Computed values

- CNH/NiSi2(111) (Si-terminated): optB88-vdW//rev-vdW-DF2 (remark: the same calculation in rev-vdW-DF2 missed its lab check) energy of formation from CH4(g), NH3(g) and H2(g) 2.53 eV
- atomic P adsorbed on Mo/N-terminated β-Mo2N(001): r²SCAN+rVV10//rev-vdW-DF2 (remark: the same calculation in rev-vdW-DF2 missed its lab check) formation energy (reference species: PH3(g), H2(g)) -2.60 eV
- self-trapped holes (a peroxide at charge +2) in amorphous In-Ga oxide (In:Ga = 1:1), on atoms within a few Å of an O site at the top of the valence band, originally bonded to In at 2.00 Å, In at 2.04 Å, Fermi level at the conduction band minimum, against the perfect film: HSE06 (relaxed in HSE06) (remark: a learned potential made the glass; not checked against measurements, and a related check on crystals missed; one site in one model) formation energy at charge +1 1.80 eV
- MoO(acac)* on Mo(111), acac: acetylacetonate: RPBE//rev-vdW-DF2 (remark: the same calculation in rev-vdW-DF2 missed its lab check) formation energy referenced to solid Mo and gas-phase CH4, H2O and H2 3.85 eV
- NH2 adsorbed on the Al/Sc-terminated Al3Sc(111) surface: r²SCAN+rVV10//rev-vdW-DF2 (remark: the same calculation in rev-vdW-DF2 missed its lab check) formation energy (reference species: NH3(g), H2(g)) -1.10 eV
- Cu(P(CH3)3)Cp adsorbed on Cu(111): r²SCAN+rVV10//rev-vdW-DF2 (remark: the same calculation in rev-vdW-DF2 missed its lab check) formation energy (against Cu(P(CH3)3)Cp(g)) -1.51 eV, formation energy referenced to solid Cu and gas-phase CH4, PH3 and H2 7.07 eV
- interstitial Cl in a-InGaZnO4 at a reduced density of 5.24 g/cm³, at a site where it rests at charge -1 as a chloride ion, with Cl bonded to Zn at 2.40 Å, In at 2.66 Å, Fermi level at the conduction band minimum, against ½Cl2: HSE06 (remark: a learned potential made the glass; not checked against measurements; one site in one model) formation energy at charge -1 -1.36 eV
- SiCl2CH3 adsorbed on Ir(111): RPBE//rev-vdW-DF2 (remark: the same calculation in rev-vdW-DF2 missed its lab check) E_form using CH4, SiH4, HCl and H2 gases as references -1.94 eV